Within PBEsol ΔSCF on r²SCAN+rVV10 geometries, a C atom (bonded to H, 2 C and La; one of 12 alike) of intact adsorbed La(iPrCp)3 on low-cristobalite SiO2 (101) facet terminated by single silanols at 4.9/nm² (adsorbate coverage of 0.61 per nm²) (remark: not checked against measurements; less sure, as electrons probably drifted into a level that the hole pulls down) is found to have a core-level C 1s binding-energy shift (relative to C bonded to H, 2 C and La in gaseous La(iPrCp)3, a mean over 12 such atoms) of -0.42 eV.